- A15 V3Au in Pm-3n, +0.8% biaxial strain in the (110) plane: PET-MAD-S 1.6 (machine-learned potential) lowest zone-centre optic mode frequency (negative when imaginary) 75.32 1/cm
- NbAuAl2 in P4/mmm, No. 123: MACE-MPA-0 (machine-learned potential) lowest zone-centre optic mode frequency (negative when imaginary) 47.99 1/cm
- Ba6Sr2MgCa3 in Imm2, No. 44, uniaxial strain ∥ [100]: -0.75%: PET-MAD-S 1.6 (machine-learned potential) lowest zone-centre optic mode frequency (negative when imaginary) 26.75 1/cm
- CClF3 (chlorotrifluoromethane) in Cmc21, No. 36, under 6 GPa pressure: r2SCAN+D3(BJ) lowest zone-centre optic mode frequency (negative when imaginary) 62.43 1/cm
- TaPtTl in F-43m, No. 216: PET-OMat-S (machine-learned potential) lowest zone-centre optic mode frequency (negative when imaginary) 127.7 1/cm
- YScCu2Ga2 in P-3m1, No. 164: PBEsol lowest zone-centre optic mode frequency (negative when imaginary) 82.33 1/cm
- PdRuF6 in R-3, No. 148, -0.5% isotropic strain within the (0001) plane: PBEsol lowest zone-centre optic mode frequency (negative when imaginary) 132.5 1/cm
- AuAlS2 in P3m1, No. 156: PET-OMat-S+D3(BJ) (machine-learned potential) lowest zone-centre optic mode frequency (negative when imaginary) -83.76 1/cm